Computed values

r2SCAN on r2SCAN+rVV10 geometries predicts that a freestanding (001)-oriented monoclinic Hf0.5Zr0.5O2 (P21/c) thin film with a thickness of 6 cation layers (Hf and Zr in alternate planes, 2×1 cell, bare, doped with 2 Nd for Hf and 1 O vacancy per 53 Å² cell, dopants in the outermost cation layer at the face with the lower vacuum level before doping) (remark: the same calculation in r2SCAN+rVV10 missed its lab check; includes a lasting rearrangement of the host) has a segregation energy relative to the film centre, negative if favourable of -0.904 eV per Nd.